First-principles data

alpha-Al₂O₃ [R3̄c], Ge(Al)-Va(O), charge 0, spin 1/2, about C1 symmetry, nucleus: O with 3 Al at 1.84 to 1.97 Å and 1 Ge at 1.95 Å, 1.95 Å from the atom with the most spin by hybrid DFT (HSE06) => principal component of A(¹⁷O) with the smallest absolute value -48.1 MHz, ¹⁷O principal hyperfine coupling constant (middle by magnitude) -48.6 MHz, oxygen-17 hyperfine interaction tensor eigenvalue farthest from zero -71.9 MHz, core correction A_1c to the ¹⁷O Fermi-contact hyperfine coupling 5.25 MHz
monoclinic HfO2 [P21/c], interstitial Co, charge +3, spin 1, about Ci symmetry, nucleus: O with 1 Co at 1.82 Å and 3 Hf at 2.18 to 2.24 Å, 1.82 Å from the atom with the most spin, mean of 2 alike by hybrid DFT (HSE06) => principal component of A(¹⁷O) with the smallest absolute value -2.29 MHz, ¹⁷O principal hyperfine coupling constant (middle by magnitude) 5.05 MHz, oxygen-17 hyperfine interaction tensor eigenvalue farthest from zero -13.6 MHz, core correction A_1c to the ¹⁷O Fermi-contact hyperfine coupling 0.91 MHz
α-quartz O₂Si [P3₂21], F(O)-Hᵢ, charge -1, spin 1/2, about C1 symmetry, nucleus: O with 2 Si at 1.61 to 1.65 Å, 1.65 Å from the atom with the most spin by hybrid DFT (HSE06) (remark: this charge is never the stable one) => principal component of A(¹⁷O) with the smallest absolute value -12.0 MHz, ¹⁷O principal hyperfine coupling constant (middle by magnitude) -12.4 MHz, oxygen-17 hyperfine interaction tensor eigenvalue farthest from zero -19.4 MHz, core correction A_1c to the ¹⁷O Fermi-contact hyperfine coupling 1.41 MHz
wurtzite OZn, Va(O) center, charge +1, spin 1/2, about C3v symmetry, nucleus: O with 4 Zn at 1.94 to 1.99 Å, 1.94 Å from the atom with the most spin, mean of 3 alike by hybrid DFT (HSE06) (remark: this charge is never the stable one) => principal component of A(¹⁷O) with the smallest absolute value -13.7 MHz, ¹⁷O principal hyperfine coupling constant (middle by magnitude) -13.8 MHz, oxygen-17 hyperfine interaction tensor eigenvalue farthest from zero -25.6 MHz, core correction A_1c to the ¹⁷O Fermi-contact hyperfine coupling 2.95 MHz
anatase O₂Ti [I4₁/amd], N(O)-Hᵢ, charge +1, spin 1/2, about Cs symmetry, nucleus: O with 3 Ti at 1.94 to 1.96 Å, 2.9 Å from the atom with the most spin, mean of 2 alike by hybrid DFT (HSE06) (remark: this charge is never the stable one) => principal component of A(¹⁷O) with the smallest absolute value -0.85 MHz, ¹⁷O principal hyperfine coupling constant (middle by magnitude) -0.98 MHz, oxygen-17 hyperfine interaction tensor eigenvalue farthest from zero -15.1 MHz, core correction A_1c to the ¹⁷O Fermi-contact hyperfine coupling 3.83 MHz
GaInO₄Zn [P2/m], Al(Ga)-Va(Ga), Ga and Zn ordered in rows, charge -2, spin 1/2, about Cs symmetry, nucleus: O with 1 Al at 1.91 Å and 3 In at 2.21 to 2.24 Å, 2.61 Å from the atom with the most spin by hybrid DFT (HSE06) => principal component of A(¹⁷O) with the smallest absolute value 1.65 MHz, ¹⁷O principal hyperfine coupling constant (middle by magnitude) 1.76 MHz, oxygen-17 hyperfine interaction tensor eigenvalue farthest from zero -19.7 MHz, core correction A_1c to the ¹⁷O Fermi-contact hyperfine coupling 5.92 MHz